Calculated properties

According to r²SCAN+rVV10, FeO(OH) (Pm) has an energy of formation of -1.36 eV per atom. Experiment gives FeO(OH) (goethite (α), Pnma) a formation enthalpy of -561.5 kJ/mol.
At the DFT (PBE) level, Li2Mo3S4 (P1) shows an energy of formation of -0.95 eV per atom.
At the r2SCAN meta-GGA level, BiMn4O3(SeO3)3 (P1) shows an energy of formation of -1.35 eV per atom.
At the DFT (PBE) level, Y2Hf3Os2Ir3 (P4/mmm) shows an energy of formation of -0.76 eV per atom.